SrMgZnGa2 in I-4m2, no. 119 | DFT (PBEsol) | volume 21.4 Å^3/atom
Zr6AlSn in P4/mmm, no. 123 | BEEF-vdW | formation energy -0.32 eV/atom
Zr5W in C2/m, on the lattice of Ta5W | PET-MAD-S 1.6 (machine-learned potential) (remark: without LO-TO splitting) | maximum zone-center phonon frequency (no LO-TO splitting) 231 1/cm
cotunnite HfO2 in Pnma, -1% uniaxial strain along [010] | HSEsol | computed VBM–CBM gap 4.76 eV [observed: unstrained HfO2 (phase not stated): band gap 5.8 eV (approximate)]
SnTeH2 in R-3m, no. 166 | r²SCAN+rVV10 | volume 16.2 Å^3/atom
CaSnO3 in Imma | GW (G0W0 from r²SCAN) | computed VBM–CBM gap 4.44 eV [observed: CaSnO3 (orthorhombic perovskite, Pnma): band gap 4.4 eV]
Ti2NiAl3 in P3m1, no. 156 | MS-PBEl | formation energy -0.21 eV/atom
ordered In2Se2.5S0.5 in Cm, no. 8, +1.2% uniaxial strain along [010] | r²SCAN+D3(BJ) (remark: without LO-TO splitting) | maximum zone-center phonon frequency (no LO-TO splitting) 290 1/cm
chalcopyrite CuBSe2 in I-42d | HSE06 hybrid DFT | computed VBM–CBM gap 2.41 eV
Ga2Al2P3Sb in C2, no. 5 | r2SCAN meta-GGA | volume 22.3 Å^3/atom
Rb2Se in Fdd2, no. 43, on the lattice of Cs2Se | r2SCAN meta-GGA (remark: without LO-TO splitting) | maximum zone-center phonon frequency (no LO-TO splitting) 99 1/cm
TaNbCN in Imm2, no. 44, on the lattice of TaMoCN | r2SCAN meta-GGA | dimensionless electron–phonon coupling λel-ph 0.823 | electron mean free path (EMFP) at 300 K 2.953 nm
HfS3 in P2_1/m, no. 11, -4.5% uniaxial strain along [010] | PBEsol on HSE06 bands+SOC | electron mobility (directional average, 300 K) 100.3 cm²/Vs | electron mobility along the stress direction at 300 K 162.2 cm²/Vs | electron mobility μe at 300 K averaged over directions normal to the stress axis 69.38 cm²/Vs | one-third of the trace of the hole mobility tensor at 300 K 48.71 cm²/Vs | longitudinal hole mobility μh (along the stress, T = 300 K) 107.0 cm²/Vs | average μh normal to the stress axis at 300 K 19.59 cm²/Vs
ordered In0.5Ga0.5N in Cm, no. 8 | r2SCAN meta-GGA | formation energy -0.32 eV/atom
InGa5P6 in P3m1, no. 156 | B3LYP | computed VBM–CBM gap 2.17 eV
CsNdO2 in R-3m, no. 166, at 8 GPa | HSE06 hybrid DFT | largest on-site spin moment 2.894 Bohr magnetons
TiPd2Zn3 in P4mm, no. 99 | MACE-MPA-0 (machine-learned potential) | formation energy -0.42 eV/atom
Sc2CoAg in P4/mmm, no. 123, at 1.5 GPa | r2SCAN meta-GGA | total magnetic moment per atom 0.16 Bohr magnetons per atom
ZrTiPtS6 in P3m1, no. 156 | HSE06+D3(BJ) | computed Eg^dir 0.817 eV | hole effective mass mh* harmonically averaged over directions 0.628 m₀ | Hill-averaged shear modulus GH 39.06 GPa | VRH Young's modulus 94.24 GPa | elastic stiffness constant C11 177.8 GPa | elastic stiffness constant C12 41.19 GPa
ordered Sn0.25Ge0.75Se in Pm, no. 6 | r²SCAN+rVV10 (remark: without LO-TO splitting) | maximum zone-center phonon frequency (no LO-TO splitting) 228 1/cm
Sr2LaTaO6 in R-3 | GAM | wavenumber of the lowest-lying optical phonon at the Brillouin zone centre (negative if imaginary) 36.98 1/cm | orientationally averaged electronic relative permittivity εr,∞ 4.377 | long-wavelength index of refraction (isotropic average) 2.092 | ne − no -0.022
Ga2Al3O8 in C2/m, no. 12, +2% biaxial strain in the (010) plane | HSE06 hybrid DFT | volume 10.0 Å^3/atom
ordered RbCl0.25Br0.75 in Pm-3m, no. 221, -2.4% uniaxial strain along [110] | PBEsol+D3(BJ) (remark: without LO-TO splitting) | maximum zone-center phonon frequency (no LO-TO splitting) 118 1/cm
BaZn2Sn3 in P6/mmm, no. 191 | SevenNet-0 (machine-learned potential) | formation energy -0.30 eV/atom
Cu2Si in P-62m | DFT (PBEsol) | elastic stiffness constant C33 246.0 GPa | elastic stiffness constant C44 24.36 GPa | polycrystalline Poisson's ratio ν (Hill average) 0.369 | polycrystalline longitudinal sound velocity 5.492 km s⁻¹ | transverse acoustic velocity vT in polycrystalline form 2.502 km s⁻¹ | elastic Debye temperature θD 367.5 K
FeGa2Si in P63/mmc, -3.6% biaxial strain in the (0001) plane | PBEsol+DMFT | computed VBM–CBM gap 0.00 eV
Ag2AlGaSSe3 in P1, no. 1 | r²SCAN+D3(BJ)-ATM+SOC | volume 23.4 Å^3/atom
IrPtSn4 in P4/mmm, no. 123 | DFT-LDA | density of electronic states g(E) within roughly 0.2 eV on either side of the Fermi level 0.282 states/eV per atom
orthorhombic LaYO3 in Pnma, no. 62 | r²SCAN+rVV10 | volume 15.1 Å^3/atom
Ag2CuSbTe4 in I-42m, no. 121, -1% uniaxial strain along [100] | PET-OMAD-S (machine-learned potential) | volume 30.4 Å^3/atom
CsK2ScP2O8 in P-3m1, -1.2% uniaxial strain along [11-20] | DFT (PBEsol) | E_strained − E_unstrained 0.854 meV per atom | uniaxial stress σ (positive in tension) -1.554 GPa
ordered In0.5Al0.5S in C2/c, no. 15 | r2SCAN meta-GGA | volume 24.8 Å^3/atom